1. Sn2Rh4Sr [P4_2/mnm]: DFT-r2SCAN real part ε1 of the complex permittivity for 633 nm light -1.1, absorptive part ε2 of the complex permittivity for 633 nm light 23
2. Al4Cu3NiY2 [P-4m2]: DFT-r2SCAN real part ε1 of the complex permittivity for 633 nm light -8.2, absorptive part ε2 of the complex permittivity for 633 nm light 8.4
3. Sc4P3 [I-43d]: DFT-r2SCAN real part ε1 of the complex permittivity for 633 nm light 3.8, absorptive part ε2 of the complex permittivity for 633 nm light 10
4. Zn5Y2Si [Cmcm]: DFT-r2SCAN real part ε1 of the complex permittivity for 633 nm light -2.0, absorptive part ε2 of the complex permittivity for 633 nm light 23
5. AcMgZn2In [I-4m2]: DFT-r2SCAN real part ε1 of the complex permittivity for 633 nm light 1.5, absorptive part ε2 of the complex permittivity for 633 nm light 22
6. FeMnB [Cmcm]: DFT-r2SCAN real part ε1 of the complex permittivity for 633 nm light -1.5, absorptive part ε2 of the complex permittivity for 633 nm light 24
7. InPtAu2 [I-4m2]: DFT-r2SCAN real part ε1 of the complex permittivity for 633 nm light -1.5, absorptive part ε2 of the complex permittivity for 633 nm light 14
8. Zn3Sr [Pmmn]: DFT-r2SCAN real part ε1 of the complex permittivity for 633 nm light -10, absorptive part ε2 of the complex permittivity for 633 nm light 12
9. Ni6VMg [P4/mmm]: DFT-r2SCAN real part ε1 of the complex permittivity for 633 nm light -16, absorptive part ε2 of the complex permittivity for 633 nm light 41
10. Sn2In3AuCa3 [P-62m]: DFT-r2SCAN real part ε1 of the complex permittivity for 633 nm light -3.3, absorptive part ε2 of the complex permittivity for 633 nm light 32
11. Zn7NiCa2 [P-4m2]: DFT-r2SCAN real part ε1 of the complex permittivity for 633 nm light -15, absorptive part ε2 of the complex permittivity for 633 nm light 12
12. In3AuPd12 [P4/mmm]: DFT-r2SCAN real part ε1 of the complex permittivity for 633 nm light -7.7, absorptive part ε2 of the complex permittivity for 633 nm light 18